* ordered AlAs0.75P0.25 [No. 215]: DFT (PBEsol) hole conductivity effective mass (directional harmonic mean) 0.258 mₑ, Voigt–Reuss–Hill shear modulus 41.01 GPa, modulus of elasticity (Hill average) 104.2 GPa, maximum zone-centre vibrational frequency of the computational cell 395.2 1/cm, excess enthalpy over a mechanical mixture of F-43m AlP and F-43m AlAs 4.774 meV atom⁻¹, ν_VRH 0.271
* TiNi5 [F-43m], neutral Ni vacancy (6-fold site), 24-atom cell, Ni-rich: DFT (LDA) formation energy E_f 1.48 eV
* In2AlAs2Sb [No. 156], neutral antimony vacancy (VSb), 24-atom cell: DFT (PBEsol) avg. 1NN radial relaxation around the defect (+ outward, − inward) -0.279 Å, maximum change in position of a host atom 0.509 Å
* HfAl [No. 123], hafnium-site niobium (NbHf), 25% Nb: DFT (PBE) electronic DOS in a window of about ±0.4 eV centered on the Fermi energy 0.647 states/eV per atom
* niobium mononitride (NbN), (11-20) slab, about 7 Å thick, with V for the outermost Nb: optB86b-vdW work function Φ 4.31 eV
* Cs3RbPd2Bi2As2 [Amm2]: DFT (PBE) avg. distance from Rb to its 2 NNs 3.568 Å
* BC2N [No. 17], neutral interstitial nitrogen (N_i), under -0.8% of biaxial strain in the (010) plane, 64-atom cell: DFT (r2SCAN) net magnetic moment of the simulation cell (spin only) 1 Bohr magnetons, highest spin magnetic moment among all atomic sites 0.269 Bohr magnetons
* L12 Ni3Mn [Pm-3m], (111) surface, 4.0 Å film: DFT (PBE) net magnetic moment μ 1.39 μ_B/atom